Simulation summary

Formula  Functional  Volume increase due to the dopant [Å^3]  Residual energy after dopant removal [eV]  Magnitude of the residual volume change after removing the dopant [Å^3]
B substituting for Si in plane 4 (site 1, 4 Si neighbors) at the a-Ti₀.₅₀Si₀.₅₀/Si interface, wide sample 1  DFT (r2SCAN)  -9.10  -0.00032  0.16